Simulation summary

According to r2SCAN+D4, hexagonal BaCdOSe in P63mc (biaxial ε∥ = -0.75%, (0001) plane) has a static dielectric constant of 10.7.
According to AM05, tetragonal AGGS in I-4 has a calculated smallest direct gap of 2.086 eV. As measured, AgGaGeS4 (Fdd2) has a band gap of 2.8 eV.
According to B1WC, rhombohedral AuCNS in R3m has a calculated band gap of 2.20 eV.
At the HSE06 hybrid DFT level, Cd4BeS4Se in R3m (remark: without LO-TO splitting) shows a highest zone-center phonon frequency of 622 cm⁻¹.